Simulation summary

| crystal | symmetry | case | theory | ballistic conductance per unit area across the (0001) plane [×10¹⁵ S/m²] | ballistic conductance per unit area across the (10-10) plane [×10¹⁵ S/m²] | ballistic conductance per unit area across the (11-20) plane [×10¹⁵ S/m²] | ballistic conductance per unit area across the (10-11) plane [×10¹⁵ S/m²] |
|---|---|---|---|---|---|---|---|
| SrAlSi | P-6m2 | r2SCAN structure | LAK | 0.276 | 0.399 | 0.395 | 0.365 |